DFT results

HSE06 + spin-orbit coupling gives holes in ordered Ba0.75Ca0.25O (Amm2) a Seebeck coefficient at 300 K and a carrier concentration of 1e+18 cm⁻³ of 625 μV/K, a Seebeck coefficient at 300 K and a carrier concentration of 1e+19 cm⁻³ of 429 μV/K, a Seebeck coefficient at 300 K and a carrier concentration of 1e+20 cm⁻³ of 247 μV/K and a Seebeck coefficient at 300 K and a carrier concentration of 1e+21 cm⁻³ of 105 μV/K. r²SCAN + spin-orbit coupling predicts that holes in BaY2PdO5 (P4/mbm) has a Seebeck coefficient at 300 K and a carrier concentration of 1e+18 cm⁻³ of 748 μV/K, a Seebeck coefficient at 300 K and a carrier concentration of 1e+19 cm⁻³ of 551 μV/K, a Seebeck coefficient at 300 K and a carrier concentration of 1e+20 cm⁻³ of 358 μV/K and a Seebeck coefficient at 300 K and a carrier concentration of 1e+21 cm⁻³ of 184 μV/K. r²SCAN + spin-orbit coupling predicts that holes in NaInSe2 (R-3m) has a Seebeck coefficient at 300 K and a carrier concentration of 1e+18 cm⁻³ of 674 μV/K, a Seebeck coefficient at 300 K and a carrier concentration of 1e+19 cm⁻³ of 476 μV/K, a Seebeck coefficient at 300 K and a carrier concentration of 1e+20 cm⁻³ of 283 μV/K and a Seebeck coefficient at 300 K and a carrier concentration of 1e+21 cm⁻³ of 102 μV/K. HSE06 + spin-orbit coupling predicts that electrons in Y2GeO5 (C2/c) has a Seebeck coefficient at 300 K and a carrier concentration of 1e+18 cm⁻³ of -394 μV/K, a Seebeck coefficient at 300 K and a carrier concentration of 1e+19 cm⁻³ of -204 μV/K and a Seebeck coefficient at 300 K and a carrier concentration of 1e+20 cm⁻³ of -64 μV/K. HSE06 + spin-orbit coupling predicts that conduction electrons in AgAlSiS4 (I-4) has a Seebeck coefficient at 300 K and a carrier concentration of 1e+18 cm⁻³ of -391 μV/K, a Seebeck coefficient at 300 K and a carrier concentration of 1e+19 cm⁻³ of -204 μV/K, a Seebeck coefficient at 300 K and a carrier concentration of 1e+20 cm⁻³ of -102 μV/K and a Seebeck coefficient at 300 K and a carrier concentration of 1e+21 cm⁻³ of -47 μV/K. HSE06 + spin-orbit coupling predicts that holes in BaTe3O8 (C2/c) has a Seebeck coefficient at 300 K and a carrier concentration of 1e+18 cm⁻³ of 661 μV/K, a Seebeck coefficient at 300 K and a carrier concentration of 1e+19 cm⁻³ of 463 μV/K, a Seebeck coefficient at 300 K and a carrier concentration of 1e+20 cm⁻³ of 270 μV/K and a Seebeck coefficient at 300 K and a carrier concentration of 1e+21 cm⁻³ of 101 μV/K. HSE06 + spin-orbit coupling predicts that holes in chalcopyrite BeSiAs2 has a Seebeck coefficient at 300 K and a carrier concentration of 1e+18 cm⁻³ of 444 μV/K, a Seebeck coefficient at 300 K and a carrier concentration of 1e+19 cm⁻³ of 253 μV/K, a Seebeck coefficient at 300 K and a carrier concentration of 1e+20 cm⁻³ of 106 μV/K and a Seebeck coefficient at 300 K and a carrier concentration of 1e+21 cm⁻³ of 37 μV/K. HSE06 + spin-orbit coupling predicts that holes in ZnAl2GeN4 (I-42m) has a Seebeck coefficient at 300 K and a carrier concentration of 1e+18 cm⁻³ of 647 μV/K, a Seebeck coefficient at 300 K and a carrier concentration of 1e+19 cm⁻³ of 450 μV/K, a Seebeck coefficient at 300 K and a carrier concentration of 1e+20 cm⁻³ of 259 μV/K and a Seebeck coefficient at 300 K and a carrier concentration of 1e+21 cm⁻³ of 119 μV/K. r²SCAN + spin-orbit coupling predicts that conduction electrons in Ba2PO3N (Pnma) has a Seebeck coefficient at 300 K and a carrier concentration of 1e+18 cm⁻³ of -595 μV/K, a Seebeck coefficient at 300 K and a carrier concentration of 1e+19 cm⁻³ of -398 μV/K, a Seebeck coefficient at 300 K and a carrier concentration of 1e+20 cm⁻³ of -210 μV/K and a Seebeck coefficient at 300 K and a carrier concentration of 1e+21 cm⁻³ of -66 μV/K. r²SCAN + spin-orbit coupling gives conduction electrons in Na(CH4ON2)Cl·H2O (C2) a Seebeck coefficient at 300 K and a carrier concentration of 1e+18 cm⁻³ of -423 μV/K, a Seebeck coefficient at 300 K and a carrier concentration of 1e+19 cm⁻³ of -231 μV/K and a Seebeck coefficient at 300 K and a carrier concentration of 1e+20 cm⁻³ of -78 μV/K. r²SCAN + spin-orbit coupling predicts that holes in BaCa2Bi2 (P-3m1) (remark: The undoped crystal's own electrons and holes change the coefficient by 10 μV/K or more up to 10¹⁸ per cm³ at 900 K, and the second set's often at heavier doping and lower temperature too. Those values hang on the gap, and on giving electrons and holes the same relaxation time. r2SCAN usually makes a gap too narrow. HSE06 gives these bands a gap of 1.18 eV) has a Seebeck coefficient at 300 K and a carrier concentration of 1e+18 cm⁻³ of 476 μV/K, a Seebeck coefficient at 300 K and a carrier concentration of 1e+19 cm⁻³ of 287 μV/K, a Seebeck coefficient at 300 K and a carrier concentration of 1e+20 cm⁻³ of 143 μV/K and a Seebeck coefficient at 300 K and a carrier concentration of 1e+21 cm⁻³ of 77 μV/K. HSE06 + spin-orbit coupling predicts that conduction electrons in lithium triniobate (C2/c) has a Seebeck coefficient at 300 K and a carrier concentration of 1e+18 cm⁻³ of -613 μV/K, a Seebeck coefficient at 300 K and a carrier concentration of 1e+19 cm⁻³ of -415 μV/K, a Seebeck coefficient at 300 K and a carrier concentration of 1e+20 cm⁻³ of -223 μV/K and a Seebeck coefficient at 300 K and a carrier concentration of 1e+21 cm⁻³ of -67 μV/K. HSE06 + spin-orbit coupling predicts that conduction electrons in ordered GaSb0.5P0.5 (P-4m2) has a Seebeck coefficient at 300 K and a carrier concentration of 1e+18 cm⁻³ of -257 μV/K, a Seebeck coefficient at 300 K and a carrier concentration of 1e+19 cm⁻³ of -139 μV/K and a Seebeck coefficient at 300 K and a carrier concentration of 1e+20 cm⁻³ of -55 μV/K. r²SCAN + spin-orbit coupling predicts that electrons in Sr5Ca3Si4 (Pm) (remark: The undoped crystal's own electrons and holes change the coefficient by 10 μV/K or more up to 10¹⁹ per cm³ at 900 K, and the second set's often at heavier doping and lower temperature too. Those values hang on the gap, and on giving electrons and holes the same relaxation time. r2SCAN usually makes a gap too narrow. HSE06 gives these bands a gap of 0.84 eV) has a Seebeck coefficient at 300 K and a carrier concentration of 1e+18 cm⁻³ of -357 μV/K, a Seebeck coefficient at 300 K and a carrier concentration of 1e+19 cm⁻³ of -172 μV/K, a Seebeck coefficient at 300 K and a carrier concentration of 1e+20 cm⁻³ of -51 μV/K and a Seebeck coefficient at 300 K and a carrier concentration of 1e+21 cm⁻³ of -37 μV/K. HSE06 + spin-orbit coupling predicts that conduction electrons in Y(CN2)F (P2_1/m) has a Seebeck coefficient at 300 K and a carrier concentration of 1e+18 cm⁻³ of -531 μV/K, a Seebeck coefficient at 300 K and a carrier concentration of 1e+19 cm⁻³ of -334 μV/K, a Seebeck coefficient at 300 K and a carrier concentration of 1e+20 cm⁻³ of -150 μV/K and a Seebeck coefficient at 300 K and a carrier concentration of 1e+21 cm⁻³ of -37 μV/K. r²SCAN + spin-orbit coupling predicts that holes in divanadium pentoxide (C2/m) has a Seebeck coefficient at 300 K and a carrier concentration of 1e+18 cm⁻³ of 740 μV/K, a Seebeck coefficient at 300 K and a carrier concentration of 1e+19 cm⁻³ of 542 μV/K, a Seebeck coefficient at 300 K and a carrier concentration of 1e+20 cm⁻³ of 345 μV/K and a Seebeck coefficient at 300 K and a carrier concentration of 1e+21 cm⁻³ of 162 μV/K. r²SCAN + spin-orbit coupling gives electrons in KCuHfS3 (Cmcm) (remark: The undoped crystal's own electrons and holes change the coefficient by 10 μV/K or more up to 10¹⁸ per cm³ at 900 K, and the second set's often at heavier doping and lower temperature too. Those values hang on the gap, and on giving electrons and holes the same relaxation time. r2SCAN usually makes a gap too narrow. HSE06 gives these bands a gap of 1.64 eV) a Seebeck coefficient at 300 K and a carrier concentration of 1e+18 cm⁻³ of -604 μV/K, a Seebeck coefficient at 300 K and a carrier concentration of 1e+19 cm⁻³ of -407 μV/K, a Seebeck coefficient at 300 K and a carrier concentration of 1e+20 cm⁻³ of -218 μV/K and a Seebeck coefficient at 300 K and a carrier concentration of 1e+21 cm⁻³ of -66 μV/K. HSE06 + spin-orbit coupling predicts that electrons in α-SnSe (Pnma) has a Seebeck coefficient at 300 K and a carrier concentration of 1e+18 cm⁻³ of -367 μV/K, a Seebeck coefficient at 300 K and a carrier concentration of 1e+19 cm⁻³ of -180 μV/K, a Seebeck coefficient at 300 K and a carrier concentration of 1e+20 cm⁻³ of -81 μV/K and a Seebeck coefficient at 300 K and a carrier concentration of 1e+21 cm⁻³ of -36 μV/K. r²SCAN + spin-orbit coupling predicts that holes in Cu2HgGeTe2S2 (Fmm2) (remark: The undoped crystal's own electrons and holes change the coefficient by 10 μV/K or more up to 10²⁰ per cm³ at 300 K, up to 10²⁰ at 600 K and up to 10²¹ at 900 K, and the second set's often at heavier doping and lower temperature too. Those values, of which some even have their sign reversed, hang on the overlap, and on giving electrons and holes the same relaxation time. r2SCAN can close a real gap. HSE06 gives these bands a gap of 0.40 eV) has a Seebeck coefficient at 300 K and a carrier concentration of 1e+18 cm⁻³ of -13 μV/K, a Seebeck coefficient at 300 K and a carrier concentration of 1e+19 cm⁻³ of 9 μV/K, a Seebeck coefficient at 300 K and a carrier concentration of 1e+20 cm⁻³ of 106 μV/K and a Seebeck coefficient at 300 K and a carrier concentration of 1e+21 cm⁻³ of 77 μV/K. HSE06 + spin-orbit coupling gives conduction electrons in AgZn2AlSe4 (I-42m) a Seebeck coefficient at 300 K and a carrier concentration of 1e+18 cm⁻³ of -254 μV/K, a Seebeck coefficient at 300 K and a carrier concentration of 1e+19 cm⁻³ of -93 μV/K and a Seebeck coefficient at 300 K and a carrier concentration of 1e+20 cm⁻³ of -24 μV/K. HSE06 + spin-orbit coupling predicts that holes in Sr3Hf2TiO9 (P-3m1) has a Seebeck coefficient at 300 K and a carrier concentration of 1e+18 cm⁻³ of 721 μV/K, a Seebeck coefficient at 300 K and a carrier concentration of 1e+19 cm⁻³ of 523 μV/K, a Seebeck coefficient at 300 K and a carrier concentration of 1e+20 cm⁻³ of 327 μV/K and a Seebeck coefficient at 300 K and a carrier concentration of 1e+21 cm⁻³ of 148 μV/K. r²SCAN + spin-orbit coupling predicts that conduction electrons in CaTiTeO6 (P-31c) has a Seebeck coefficient at 300 K and a carrier concentration of 1e+18 cm⁻³ of -573 μV/K, a Seebeck coefficient at 300 K and a carrier concentration of 1e+19 cm⁻³ of -376 μV/K, a Seebeck coefficient at 300 K and a carrier concentration of 1e+20 cm⁻³ of -192 μV/K and a Seebeck coefficient at 300 K and a carrier concentration of 1e+21 cm⁻³ of -48 μV/K. HSE06 + spin-orbit coupling gives electrons in Ba2CuO2Cl (R-3m) a Seebeck coefficient at 300 K and a carrier concentration of 1e+18 cm⁻³ of -632 μV/K, a Seebeck coefficient at 300 K and a carrier concentration of 1e+19 cm⁻³ of -434 μV/K, a Seebeck coefficient at 300 K and a carrier concentration of 1e+20 cm⁻³ of -242 μV/K and a Seebeck coefficient at 300 K and a carrier concentration of 1e+21 cm⁻³ of -79 μV/K. r²SCAN + spin-orbit coupling predicts that holes in Ca11Si4O18S (I4/mmm) has a Seebeck coefficient at 300 K and a carrier concentration of 1e+18 cm⁻³ of 672 μV/K, a Seebeck coefficient at 300 K and a carrier concentration of 1e+19 cm⁻³ of 473 μV/K, a Seebeck coefficient at 300 K and a carrier concentration of 1e+20 cm⁻³ of 273 μV/K and a Seebeck coefficient at 300 K and a carrier concentration of 1e+21 cm⁻³ of 64 μV/K.